| crystal | system | theory | remark | result |
|---|---|---|---|---|
| hydroxylated monoclinic HfO2(-111), with 2.3 terminal OH and 2.3 bridging OH per nm² | surface O atom (bonded to H and Hf, and to Si of the adsorbate; donating an H bond to O; 0.1 Å below the adsorbate-free surface's top heavy atom) beside intact adsorbed Si2Cl6, coverage 0.76 per nm² | PBEsol ΔSCF on r²SCAN+rVV10 geometries | its lab check passed, but had no case like this; partly dissociated, with a bond stretched by over 18%; at best metastable, as a reacted form is lower | O 1s XPS peak position on a binding-energy scale zeroed at the adsorbate-free surface's vacuum level and calibrated with one measured line 536.84 eV; O 1s CLS relative to the substrate component 1.49 eV |
| α-cristobalite SiO2(101) with 4.9 Q³ silanols/nm² | O atom (in CH4AlO; bonded to H and Al; accepting an H bond from O) of the adsorbed product of the step O-AlMe2* + H2O → O-AlMe(OH)* + CH4 (earlier: AlMe3 monomer binds at O-H and loses Me as CH4), coverage 0.61 per nm² | PBEsol ΔSCF on r²SCAN+rVV10 geometries | its lab check passed, but had no case like this; the product may have lower forms | O 1s XPS peak position on a binding-energy scale zeroed at the adsorbate-free surface's vacuum level and calibrated with one measured line 537.74 eV; O 1s CLS relative to the substrate component -0.21 eV |
| amorphous Al2O3 with 7.2 OH per nm² | surface O atom (bonded to H and 2 Al; donating an H bond to O; 2.5 Å below the adsorbate-free surface's top heavy atom) beside reacted SiCl2 (turned into Cl2HOSi (with OH from the slab, on Al)), coverage 0.90 per nm² | HSE06 ΔSCF on r²SCAN+rVV10 geometries | its lab check passed, but had no case like this; one small patch, and a learned potential made the glass; the surface is metastable, as it has a lower form; other products may be lower | O 1s XPS peak position on a binding-energy scale zeroed at the adsorbate-free surface's vacuum level and calibrated with one measured line 537.81 eV; O 1s CLS relative to the substrate component 1.82 eV |
| (2×2)-O/Ru(0001) (0.25 ML, hcp hollow) | surface O atom (bonded to 3 Ru, and to Al of the adsorbate; 0.1 Å above the adsorbate-free surface's top heavy atom) beside intact adsorbed AlMe2Cl, coverage 0.99 per nm² | r²SCAN ΔSCF on r²SCAN+rVV10 geometries | its lab check passed, but had no case like this | binding energy of the O 1s photoemission line (zero at the Fermi level, calibrated using one measured line) 530.64 eV |